Simulation summary

TiMoSeTe3 (space group C2/m) by r2SCAN → density of states within about 0.4 eV of the Fermi level 0.587 states/eV per atom
D03 Fe3Al by vdW-DF-cx → density of states within about 0.4 eV of the Fermi level 0.996 states/eV per atom, spin polarisation near the Fermi level -36.93 %, largest spin moment on one atom 2.404 μB [lab value: ordered moment = 2.14 μB (D03, for Fe, the other Fe site, not Fe1)]
RuIr6Ga (space group P4/mmm), neutral B interstitial, 32-atom cell by rev-vdW-DF2 → density of states within about 0.4 eV of the Fermi level 0.687 states/eV per atom
Ag2CuAl2 (space group Imm2) by BEEF-vdW → density of states within about 0.4 eV of the Fermi level 0.305 states/eV per atom
HfNb5Pd4Al6 (space group Amm2) by HSE12s → density of states within about 0.4 eV of the Fermi level 0.407 states/eV per atom, energy of mixing from Hf3Pd2Al3 and Nb3Pd2Al3 in the P-62m structure 4.889 meV/atom
ordered Ge0.5Si6.5C (space group Cm), neutral O interstitial, 32-atom supercell by PBEsol → density of states within about 0.4 eV of the Fermi level 0.123 states/eV per atom
Ag5Cu3 (space group R-3m), Mg-for-Ag substitution (site 2 of 3), 1 of 20 replaced by BEEF-vdW → density of states within about 0.4 eV of the Fermi level 0.285 states/eV per atom
PdAu14In (space group Amm2), neutral Au monovacancy (site 1 of 7), 32-atom supercell by HSEsol → density of states within about 0.4 eV of the Fermi level 0.226 states/eV per atom
Ti8CN3 (space group P-4m2), neutral Ti monovacancy (site 3 of 4), 24-atom supercell by mBEEF → density of states within about 0.4 eV of the Fermi level 0.630 states/eV per atom
Zr5Te4 (space group I4/m) by MS1 → density of states within about 0.4 eV of the Fermi level 0.640 states/eV per atom
La2AgF8 (space group C2/m) by HISS → density of states within about 0.4 eV of the Fermi level 0.245 states/eV per atom
double perovskite Ba2LiOsO6 by SCAN → density of states within about 0.4 eV of the Fermi level 0.537 states/eV per atom
SrNb7O9 (space group P4/mmm) by optB88-vdW → density of states within about 0.4 eV of the Fermi level 0.301 states/eV per atom
Ag2In (space group P-6m2), Al substituting for In (site 1 of 3), 1 in 16 by r²SCAN+SOC (remark: doubtful) → density of states within about 0.4 eV of the Fermi level 0.244 states/eV per atom
NbWIr6 (space group P-6m2), neutral H interstitial, 24-atom supercell by SG4 → density of states within about 0.4 eV of the Fermi level 0.465 states/eV per atom
HfZrC (space group P3m1), O-for-C substitution, 1 of 9 replaced by vdW-DF2 → density of states within about 0.4 eV of the Fermi level 0.822 states/eV per atom